Simulation summary

cubic Ba₂TlTaO₆ (Fm3̄m, No. 225) (+0.8% uniaxial deformation along [001]) was studied in PET-OMat-S (machine-learned potential), where its lowest optical phonon at the zone centre (negative if imaginary) equals -96.20 cm⁻¹.